Calculated properties

Task: estimate the rev-vdW-DF2 result for IrSi2 [Cmce].
Answer: crystallographic density D_x 9.23 g/cm3, formation energy ΔE_cp relative to the most competing phases 43 meV/atom and DOS at E_F 0.21 per eV per atom

Q: What does r2SCAN+U give for CuYO2 [P-6m2]?
A: The crystallographic density D_x is 5.10 g/cm3 and the formation energy ΔE_cp relative to the most competing phases is 230 meV/atom.

Q: What does anisotropic Eliashberg theory in r2SCAN give for YTh3C2As2 [R-3m]?
A: The anisotropic Eliashberg T_c (r2SCAN) is 0.6 K.

Q: What does r2SCAN give for WAl6O12 [R-3]?
A: The crystallographic density D_x is 5.20 g/cm3, the formation energy ΔE_cp relative to the most competing phases is 137 meV/atom and the cohesive energy (E_coh) is 6.31 eV atom⁻¹.